| crystal | theory | remark | rate per path of hopping along the step's foot (25 °C) [s⁻¹] | rate per path of hopping along the step's foot (100 °C) [s⁻¹] | rate per path of hopping along the step's foot (250 °C) [s⁻¹] | rate per path of hopping along the step's foot (400 °C) [s⁻¹] |
|---|---|---|---|---|---|---|
| single Cu adatom at a close-packed step on vicinal Nb(110) | transition-state theory on PBEsol | the same calculation in r2SCAN+rVV10 missed its lab check on barriers | 3.4e+06 | 5.1e+07 | 1.1e+09 | 6.3e+09 |
| one Nb adatom at the A step of Cu(111), the step with a square microfacet | transition-state theory on r²SCAN+rVV10 | this method missed its lab check on barriers; the adatom is metastable, as it's lower once it enters or rearranges the surface | 1.1e+08 | 8.3e+08 | 8.3e+09 | 3e+10 |
| single Sb adatom at a close-packed step on vicinal W(110) | transition-state theory on PBEsol with r²SCAN+rVV10's prefactor | the same calculation in r2SCAN+rVV10 missed its lab check on barriers | 4700 | 250000 | 2.3e+07 | 2.9e+08 |
| single Al adatom at a close-packed step on vicinal Ta(110) | transition-state theory on PBEsol | the same calculation in r2SCAN+rVV10 missed its lab check on barriers | 1.5e+06 | 3e+07 | 8.9e+08 | 5.9e+09 |